First-principles data

U3O8 [P-31m] | MACE-MPA-0 (machine-learned potential) | formation enthalpy: -3.11 eV per atom [measured: U3O8 (orthorhombic, Amm2): formation enthalpy -3574.8 kJ/mol (298 K)]